Simulation summary

crystal  symmetry  theory  net magnetic moment μ [μB per atom]
BeSiS3  #136  r2SCAN+rVV10  0.00